CdIn10GeTe13Se5 (#1) by hybrid DFT (HSE06) -> theoretical energy gap 1.1 eV
rock-salt AgF (Fm-3m) by hybrid DFT (HSE06) -> theoretical smallest direct band-gap energy E_g,dir 3.05 eV, theoretical E_g (with SOC) 1.31 eV [experiment: smallest direct gap 4.63 eV (single crystal, direct transition at zone centre), band gap 2.8 eV]
ZnIn2SnP4 (I-42m) by r2SCAN+rVV10 -> crystallographic density D_x 4.67 g/cm³, decomposition energy (negative if stable) 7 meV/atom, E_coh 3.38 eV/atom
MgHg3SeS3 (Pmm2) by DFT (r2SCAN) -> electronic dielectric permittivity ε_el (r2SCAN meta-GGA) 8.46
Ca3Pd12Ag (#229) by BEEF-vdW -> formation energy -0.4 eV/atom
LaSc(BO3)2 (01-12) (#148), against: SiC by HSE06, as a correction to r2SCAN -> HSE06 ionization potential 8.68 eV, electron affinity (EA) from the HSE06 hybrid functional 2.03 eV
infinite-layer SrFeO2 (P4/mmm) by r2SCAN+U -> crystallographic density D_x 5.25 g/cm³, decomposition energy (negative if stable) 26 meV/atom
CsBe2Al2SbTe4 (P-421m), (001) surface by r2SCAN+rVV10 -> ionization potential (semilocal DFT) 1.14 eV, electron affinity χ from a semilocal functional -0.51 eV
RhCu3H (#123) by DFT (r2SCAN) -> modulus of elasticity in shear 62 GPa, Young's modulus 167 GPa
KPtGa6 (P4/nbm) by DFT (r2SCAN) -> atomic volume 22 A^3/atom
LaTiNbO6 (P212121) by DFT (r2SCAN) -> compression modulus 168 GPa
TaWN2 (#166) by DFT (r2SCAN) -> formation energy -0.7 eV/atom